* cubic Sc2O3 (Ia-3), Zr on Sc's site next to interstitial H, charge 0, C1 symmetry: HSE06 at r2SCAN's lattice bond length r(H–Zr) at the defect centre (80-site cell, one-point Brillouin-zone sampling) 2.014 Å